Computed values

We ran optB88-vdW on rev-vdW-DF2 geometries on an ordered monolayer of the carboxylic acid C7H6O2 (R-COOH → RCOO* + ½ H2, R = phenyl) on bare Pd(111) substrate (packing density 3.81 molecules/nm², 2 per supercell) (remark: not checked against measurements; r2SCAN+rVV10's magnetism here may be an artefact; noisy by about 0.05 eV) and found that its work function of the surface without the monolayer is 5.58 eV.

When an ordered monolayer of the amine C10H6F17N (R-NH2 → RNH2*, R = 1H,1H,2H,2H-perfluorodecyl) on bare Cu(100) substrate (packing density 3.16 molecules/nm², 1 per supercell) is calculated with optB88-vdW on rev-vdW-DF2 geometries (remark: not checked against measurements; noisy by about 0.05 eV), the work function of the surface without the monolayer is 4.85 eV.

We ran r²SCAN+rVV10 on rev-vdW-DF2 geometries on an ordered monolayer of the thiol C6H6S (R-SH → RS* + ½ H2, R = phenyl) on bare Ti(0001) substrate (packing density 4.49 molecules/nm², 2 per supercell) (remark: not checked against measurements; r2SCAN+rVV10's magnetism here may be an artefact) and found that its work function of the surface without the monolayer is 4.62 eV.

We ran rev-vdW-DF2 on an ordered monolayer of the amine C18H39N (R-NH2 → RNH2*, R = octadecyl) on bare (001) face of tetragonal W2N adopting the β-Mo2N structure (packing density 3.64 molecules/nm², 2 per supercell) (remark: not checked against measurements) and found that its work function of the surface without the monolayer is 4.23 eV.